Calculated properties

Rb2NaRhCl6 (Fm-3m) by PBE -> volume 27.2 Å³ per atom
CeBC3 (Pbam, orthorhombic) by PBE -> formation energy -0.26 eV per atom
ordered Ta0.5Nb0.5P (Imm2, orthorhombic) by r2SCAN -> centre of the filled Ta d states -3.10 eV
Li3MnGaO4 (P-42c, tetragonal) by r2SCAN -> magnetic moment 0.00 μB per atom
CeCoSi (P4/nmm, tetragonal) by r2SCAN -> density 6.73 g/cm³, cohesive energy 5.09 eV/atom
Rb2TlTaS4 (Ama2, orthorhombic) by r2SCAN+rVV10 -> density 4.68 g/cm³, cohesive energy 4.32 eV/atom
CaSnS2 (R-3m) by vdW-DF-cx -> magnetic moment 0.00 μB per atom
ordered ZrI0.5Br1.5 (Pm, monoclinic) by r2SCAN+rVV10 -> calculated band gap 0.35 eV
TaNi6Ga (P4/mmm, tetragonal) by r2SCAN -> magnetic moment 0.00 μB per atom
BaTbAgS3 (C2/m) by PBEsol -> energy to lift an f electron into the empty bands, in the Hubbard-I limit 3.7 eV
LiLuBr4 (P2/c, monoclinic) by r2SCAN+rVV10 -> formation energy -1.93 eV per atom
Na5ReO6 (C2/m, monoclinic) by r2SCAN -> calculated band gap 2.73 eV